[GGA-PBEsol] cubic Al₅Se₈ [F4̄3m]: ΔHf = -0.8 eV per atom
[PBEsol, for the best-conducting or the mean polarisation] orthorhombic La₂Te [Pnma], wavelength: 633, thickness: 10 (remark: above a zero of ε1 at 2.47 eV that is too damped to count): lowest plasmon energy for the most conductive or the average polarisation = 12.42 eV
[Boltzmann equation in the hybrid HSE06] rhombohedral AgAsO₃ [R3̄], temperature: 300: mean phonon thermal conductivity at 300 K from Boltzmann transport with the HSE06 hybrid functional = 3.60 W m⁻¹ K⁻¹, lattice thermal conductivity along the least conductive direction at 300 K (BTE, HSE06) = 0.99 W m⁻¹ K⁻¹, lattice thermal conductivity anisotropy ratio κ_max/κ_min at 300 K (BTE, HSE06) = 4.96, mean relative phonon linewidth at 300 K (BTE, HSE06) = 3.45 %, relative coherence contribution to the lattice thermal conductivity at 300 K (BTE, HSE06) = 9.23 %
[r²SCAN] monoclinic ZrTe₂O₈ [C2/c]: total magnetic moment per atom = 0.0 μ_B/atom
[r²SCAN] ScIn3S6 [R3]: aa component of the lattice thermal conductivity tensor at 300 K (BTE with r2SCAN force constants) = 2.60 W m⁻¹ K⁻¹, b-axis lattice thermal conductivity at 300 K from the Boltzmann transport equation with r2SCAN = 2.60 W m⁻¹ K⁻¹, κL,c(300 K) from DFT (r2SCAN) + phonon BTE = 3.10 W m⁻¹ K⁻¹, thermal-conductivity-weighted median phonon mean free path at 300 K from r2SCAN BTE calculations = 55.6 nm, κL (avg., isotopically pure, 300 K, r2SCAN-BTE) = 2.77 W m⁻¹ K⁻¹, proportion of heat-carrying phonon scattering due to four-phonon interactions in an r2SCAN BTE calculation at 300 K = 6.9 %
[r²SCAN] monoclinic Fe₅Al₄Si [C2/m]: ΔHf = -0.2 eV per atom
[HSEsol] chalcopyrite BeSnAs₂: electronic contribution to the dielectric constant = 10.89, lowest optical phonon frequency at Γ = 83 cm^-1, highest optical phonon frequency for q → 0 including the nonanalytic term = 554 cm^-1
[GGA-PBEsol] cubic RbOs₂O₆ [Fd3̄m]: calculated density = 7.23 g/cm^3, energy relative to competing phases = -17 meV per atom, DOS(EF) = 0.29 per eV per atom